Calculated properties

HSE06 run on monoclinic HfO2 (P21/c), nearest-neighbor In_Hf–La_Hf pair, charge -1, spin 1/2, about C1 symmetry, nucleus: O with 3 Hf at 2.05 to 2.13 Å, 2.74 Å from the atom with the most spin (remark: this charge is never the stable one) finished: smallest-magnitude principal value of the ¹⁷O hyperfine tensor = -0.73 MHz, principal component of A(¹⁷O) with the second-largest magnitude = -0.84 MHz, ¹⁷O principal hyperfine coupling constant (largest in magnitude) = -11.1 MHz, core contribution to the ¹⁷O Fermi contact term = 2.70 MHz
HSE06 run on sapphire (Al2O3), nearest-neighbor C_Al–Y_Al pair, charge +2, spin 1/2, about C1 symmetry, nucleus: O with 2 Al at 1.76 to 1.81 Å and 1 Y at 2.02 Å, 2.39 Å from the atom with the most spin finished: smallest-magnitude principal value of the ¹⁷O hyperfine tensor = -3.00 MHz, principal component of A(¹⁷O) with the second-largest magnitude = -3.25 MHz, ¹⁷O principal hyperfine coupling constant (largest in magnitude) = -38.1 MHz, core contribution to the ¹⁷O Fermi contact term = 9.37 MHz
HSE06 run on hafnon (HfSiO4), nearest-neighbor Al_Si–P_Si pair, charge +1, spin 1/2, about Cs symmetry, nucleus: O with 1 Al at 1.81 Å and 2 Hf at 2.20 to 2.33 Å, with the most spin finished: smallest-magnitude principal value of the ¹⁷O hyperfine tensor = 76.5 MHz, principal component of A(¹⁷O) with the second-largest magnitude = 78.5 MHz, ¹⁷O principal hyperfine coupling constant (largest in magnitude) = -299 MHz, core contribution to the ¹⁷O Fermi contact term = 106 MHz
HSE06 run on cubic Y2O3 (Ia-3), N on O's site next to a vacancy of Y, charge -1, spin 1/2, on the Y site with 6 O at a mean 2.28 Å, about C1 symmetry, nucleus: O with 1 N at 1.38 Å and 2 Y at 2.37 to 2.44 Å, 1.38 Å from the atom with the most spin (remark: this charge is never the stable one) finished: smallest-magnitude principal value of the ¹⁷O hyperfine tensor = 11.4 MHz, principal component of A(¹⁷O) with the second-largest magnitude = 14.4 MHz, ¹⁷O principal hyperfine coupling constant (largest in magnitude) = -98.3 MHz, core contribution to the ¹⁷O Fermi contact term = 29.7 MHz
HSE06 run on baddeleyite (ZrO2), nearest-neighbor F_O–Ga_Zr pair, charge +1, spin 1/2, on the O site with 3 Zr at a mean 2.09 Å, about C1 symmetry, nucleus: O with 1 Ga at 1.90 Å and 2 Zr at 2.10 to 2.15 Å, 2.67 Å from the atom with the most spin (remark: a lower, rearranged state exists) finished: smallest-magnitude principal value of the ¹⁷O hyperfine tensor = 0.58 MHz, principal component of A(¹⁷O) with the second-largest magnitude = 0.91 MHz, ¹⁷O principal hyperfine coupling constant (largest in magnitude) = -16.7 MHz, core contribution to the ¹⁷O Fermi contact term = 4.52 MHz
HSE06 run on HfZrO4 (Pc), Ga on Hf's site next to La on Zr's site, polar orthorhombic phase, Hf and Zr in alternate (001) planes, charge -1, spin 1/2, about C1 symmetry, nucleus: O with 1 Hf at 2.12 Å, 1 O at 2.13 Å and 2 Zr at 2.15 to 2.19 Å, with the most spin (remark: this charge is never the stable one) finished: smallest-magnitude principal value of the ¹⁷O hyperfine tensor = 13.2 MHz, principal component of A(¹⁷O) with the second-largest magnitude = 14.3 MHz, ¹⁷O principal hyperfine coupling constant (largest in magnitude) = -236 MHz, core contribution to the ¹⁷O Fermi contact term = 71.6 MHz
HSE06 run on β-Ga2O3 (C2/m), nearest-neighbor Li_Ga–Si_Ga pair, charge +1, spin 1, on the Ga site with 4 O at a mean 1.84 Å and the Ga site with 4 O at a mean 1.84 Å, about C1 symmetry, nucleus: O with 1 Li at 1.97 Å and 2 Ga at 2.00 to 2.03 Å, with the most spin finished: smallest-magnitude principal value of the ¹⁷O hyperfine tensor = 42.1 MHz, principal component of A(¹⁷O) with the second-largest magnitude = 43.6 MHz, ¹⁷O principal hyperfine coupling constant (largest in magnitude) = -159 MHz, core contribution to the ¹⁷O Fermi contact term = 57.9 MHz
HSE06 run on MgO (Fm-3m), F on O's site next to Ga on Mg's site, charge +1, spin 1/2, about C4v symmetry, nucleus: O with 1 Ga at 1.94 Å and 5 Mg at 2.15 Å, 1.94 Å from the atom with the most spin (remark: this charge is never the stable one) finished: smallest-magnitude principal value of the ¹⁷O hyperfine tensor = -25.6 MHz, principal component of A(¹⁷O) with the second-largest magnitude = -25.6 MHz, ¹⁷O principal hyperfine coupling constant (largest in magnitude) = -36.9 MHz, core contribution to the ¹⁷O Fermi contact term = 2.15 MHz
HSE06 run on tetragonal SrTiO3 (I4/mcm), Mn_Ti defect, charge 0, spin 3/2, about C1 symmetry, nucleus: O with 1 Ti at 1.92 Å, 1 Mn at 1.95 Å and 2 Sr at 2.66 to 2.69 Å, 1.95 Å from the atom with the most spin (remark: some of the distortion may be the host's own; its structure isn't quite that of the measured centre) finished: smallest-magnitude principal value of the ¹⁷O hyperfine tensor = -1.21 MHz, principal component of A(¹⁷O) with the second-largest magnitude = -1.31 MHz, ¹⁷O principal hyperfine coupling constant (largest in magnitude) = 4.66 MHz, core contribution to the ¹⁷O Fermi contact term = -0.12 MHz
HSE06 run on hexagonal La2O3 (P-3m1), Cr on La's site, charge +1, spin 1, about C3v symmetry, nucleus: O with 1 Cr at 1.82 Å and 3 La at 2.40 to 2.41 Å, 1.82 Å from the atom with the most spin finished: smallest-magnitude principal value of the ¹⁷O hyperfine tensor = -5.05 MHz, principal component of A(¹⁷O) with the second-largest magnitude = -5.05 MHz, ¹⁷O principal hyperfine coupling constant (largest in magnitude) = 9.40 MHz, core contribution to the ¹⁷O Fermi contact term = 3.00 MHz
HSE06 run on bixbyite In2O3, Rh_In defect, charge +2, spin 1, on the In site with 6 O at a mean 2.18 Å, about Ci symmetry, nucleus: O with 1 Rh at 1.87 Å and 3 In at 2.28 to 2.45 Å, 1.87 Å from the atom with the most spin, mean of 2 alike finished: smallest-magnitude principal value of the ¹⁷O hyperfine tensor = 14.1 MHz, principal component of A(¹⁷O) with the second-largest magnitude = -20.8 MHz, ¹⁷O principal hyperfine coupling constant (largest in magnitude) = -30.5 MHz, core contribution to the ¹⁷O Fermi contact term = 21.7 MHz
HSE06 run on alpha-quartz GeO2, nearest-neighbor F_O–V_O pair, charge 0, spin 1/2, about C1 symmetry, nucleus: O with 2 Ge at 1.73 to 1.79 Å, 1.79 Å from the atom with the most spin (remark: this charge is never the stable one) finished: smallest-magnitude principal value of the ¹⁷O hyperfine tensor = -51.3 MHz, principal component of A(¹⁷O) with the second-largest magnitude = -51.6 MHz, ¹⁷O principal hyperfine coupling constant (largest in magnitude) = -77.6 MHz, core contribution to the ¹⁷O Fermi contact term = 5.96 MHz